r2SCAN+rVV10 predicts that In<sub>2</sub>Se<sub>5</sub> in Cc (for T = 300 K) has a frequency below which heat is carried in 100 nm grains (50%) of 34 cm-1 and a frequency below which heat is carried in 100 nm grains (90%) of 77 cm-1.
r2SCAN+rVV10 gives rocksalt strontium selenide in Fm-3m (for T = 600 K) a frequency below which heat is carried in 100 nm grains (50%) of 85 cm-1 and a frequency below which heat is carried in 100 nm grains (90%) of 133 cm-1.
r2SCAN meta-GGA predicts that Ca3SeS2 in P-3m1 (at 300 K) has a frequency below which heat is carried in 100 nm grains (50%) of 114 cm-1 and a frequency below which heat is carried in 100 nm grains (90%) of 201 cm-1.
r2SCAN+rVV10 predicts that Ga<sub>2</sub>AlSb<sub>3</sub> in I-4m2 (for T = 600 K) has a frequency below which heat is carried in 100 nm grains (50%) of 55 cm-1 and a frequency below which heat is carried in 100 nm grains (90%) of 109 cm-1.